Computed values

ReTe<sub>2</sub> (Pa-3); SevenNet-l3i5 (machine-learned potential) (remark: doubtful: it includes the strain energy of another functional's geometry); relative energy vs. the 2H polytype -22.35 meV per atom
S<sub>2</sub>W (R3m); GFN1-xTB (tight binding); relative energy vs. the 2H polytype -1.11 meV per atom